At the r²SCAN+U+rVV10 level, BiCoGaO4(O2) (Pnma) shows a density ρ of 6.83 g cm⁻³ and an E_hull (compound itself excluded from the hull) of 73 meV/atom.
According to r²SCAN, aluminium oxide (Cmc2₁) has a density ρ of 2.58 g cm⁻³, an E_hull (compound itself excluded from the hull) of 98 meV/atom and an E_coh of 6.35 eV atom⁻¹. In experiments on Al2O3 (corundum, R-3c), the density is 3.9 g/cm³ (sapphire). In experiments on Al2O3 (phase not stated), the cohesive energy is 6.3663 eV per atom (enthalpy of atomisation at 298.15 K).
At the r²SCAN+U level, LiMgNiMoO₄ (I4̄m2) shows a density ρ of 5.40 g cm⁻³ and an E_hull (compound itself excluded from the hull) of 47 meV/atom.
According to r²SCAN, Nb₂Mn₃Te (C2) has a density ρ of 8.28 g cm⁻³, an E_hull (compound itself excluded from the hull) of 193 meV/atom, an E_coh of 4.17 eV atom⁻¹ and a DOS(EF) of 0.44 per eV per atom.
At the r²SCAN level, LaFe₅P₃ (Pnma) shows a density ρ of 6.63 g cm⁻³, an E_hull (compound itself excluded from the hull) of 79 meV/atom, an E_coh of 4.71 eV atom⁻¹ and a DOS(EF) of 0.47 per eV per atom.
At the r²SCAN+U level, Zn₃VO₅ (P1̄) shows a density ρ of 5.74 g cm⁻³ and an E_hull (compound itself excluded from the hull) of 86 meV/atom.
According to r²SCAN, SrMo₂O₅ (P3m1) has a density ρ of 5.96 g cm⁻³, an E_hull (compound itself excluded from the hull) of 96 meV/atom, an E_coh of 5.82 eV atom⁻¹ and a DOS(EF) of 0.06 per eV per atom.
According to r²SCAN, Zn₂Ga₂O₅ (Imma) has a density ρ of 6.32 g cm⁻³, an E_hull (compound itself excluded from the hull) of 58 meV/atom and an E_coh of 4.41 eV atom⁻¹.
According to r²SCAN, Nb₁₃V₂O₁₅ (P4/mmm) has a density ρ of 7.01 g cm⁻³, an E_hull (compound itself excluded from the hull) of 17 meV/atom, an E_coh of 6.73 eV atom⁻¹ and a DOS(EF) of 0.38 per eV per atom.
At the r²SCAN+U+rVV10 level, Mn2WO7 (P21/c) shows a density ρ of 6.47 g cm⁻³ and an E_hull (compound itself excluded from the hull) of 46 meV/atom.
At the r²SCAN level, ThOsSiO (P4/nmm) shows a density ρ of 11.50 g cm⁻³, an E_hull (compound itself excluded from the hull) of 156 meV/atom, an E_coh of 7.33 eV atom⁻¹ and a DOS(EF) of 0.36 per eV per atom.
At the r²SCAN+rVV10 level, Ga₂TiS₅ (C2/m) shows a density ρ of 3.30 g cm⁻³, an E_hull (compound itself excluded from the hull) of 34 meV/atom, an E_coh of 4.34 eV atom⁻¹ and a DOS(EF) of 0.10 per eV per atom.
At the r²SCAN level, Cu₃Ta₇O₁₉ (P6₃/m) shows a density ρ of 8.61 g cm⁻³, an E_hull (compound itself excluded from the hull) of 20 meV/atom and an E_coh of 6.86 eV atom⁻¹.
According to r²SCAN+U+rVV10, vanadia (P2₁/m) has a density ρ of 3.26 g cm⁻³ and an E_hull (compound itself excluded from the hull) of 68 meV/atom. Experiment gives V2O5 (orthorhombic, Pmmn) a density of 3.35 g/cm³ (theoretical density).
At the r²SCAN+rVV10 level, Y₆C₃N₂ (C2/m) shows a density ρ of 5.14 g cm⁻³, an E_hull (compound itself excluded from the hull) of 77 meV/atom, an E_coh of 6.30 eV atom⁻¹ and a DOS(EF) of 0.25 per eV per atom.
According to r²SCAN, Zn₃InSi (I4mm) has a density ρ of 6.38 g cm⁻³, an E_hull (compound itself excluded from the hull) of 126 meV/atom, an E_coh of 2.17 eV atom⁻¹ and a DOS(EF) of 0.27 per eV per atom.